We ran r2SCAN+rVV10 on a threefold-coordinated Ge atom bonded to three Si atoms near the interface of strain-relaxed Si0.75Ge0.25(001) with SiO2 (0.5 Å into the Si0.75Ge0.25 from interface 2, total charge 0, reaction: Ge• + H2O → Ge-OH + H) (remark: one path at one site in one model; the released atom ends up bonded, not free; an end point may not be fully relaxed; not checked against measurements) and found that its formation energy of the initial state from the neutral dangling bond and gas-phase H2O is -0.43 eV and its transition-state energy relative to the isolated neutral dangling bond and gas-phase H2O is 1.35 eV.